DFT results

melt-quenched amorphous InGaZnO₄ (quench rate 270 K/ps), O atom (bonded to 1 Ga and 2 Zn; 3.07 Å from the defect) at interstitial H (charge +1; as a hydroxyl; nearest metals Zn at 2.6 Å, Ga at 2.7 Å, In at 2.7 Å, Zn at 2.7 Å and Zn at 2.8 Å)
functional: HSE06 on r2SCAN geometries
remark: such values missed their lab check; a learned potential made the glass
¹⁷O quadrupole coupling constant (C_Q): 5.38 MHz